Calculated properties

Q: What does PET-OMAD-S (machine-learned potential) give for Sc4S3N [Pm-3m]?
A: The bulk modulus is 116 GPa.

Q: What does DFT (PBE) give for antifluorite Li2S [Fm-3m] (at 15 GPa)?
A: The bulk modulus is 94 GPa.
Measurements on Li2S (Fm-3m) at ambient pressure find a bulk modulus of 52 GPa.

Task: estimate the DFT (PBE) result for rocksalt TiC [Fm-3m].
Answer: bulk modulus 250 GPa
In the lab, TiC (Fm-3m) shows a bulk modulus of 242 GPa (cubic, polycrystal, 293 K).

Q: What does PET-OMAD-S (machine-learned potential) give for WRuN [P4/nmm]?
A: The bulk modulus is 326 GPa.

Q: What does DFT (PBEsol) give for NiCuAl<sub>2</sub> [P4/mmm]?
A: The bulk modulus is 152 GPa.

Q: What does DFT (PBEsol) give for SiSe<sub>2</sub> [P3<sub>2</sub>21]?
A: The bulk modulus is 28 GPa.

Task: estimate the DFT (PBEsol) result for Nb<sub>2</sub>Hf<sub>2</sub>C<sub>3</sub> [I4/mmm].
Answer: bulk modulus 238 GPa

Q: What does DFT (PBEsol) give for TiRhAl<sub>2</sub> [P-6m2]?
A: The bulk modulus is 138 GPa.

Task: estimate the GFN1-xTB (tight binding) result for In3P2As [I-4m2].
Answer: bulk modulus 62 GPa

Q: What does DFT (PBEsol) give for rock-salt ScBi [Fm-3m]?
A: The bulk modulus is 64 GPa.

Task: estimate the DFT (PBEsol) result for CsI [Fm-3m].
Answer: bulk modulus 10 GPa
Measurements on CsI (Pm-3m) find a bulk modulus of 12.7 GPa.

Q: What does PET-OMAD-S (machine-learned potential) give for Ba3SrCl8 [Pm-3m]?
A: The bulk modulus is 33 GPa.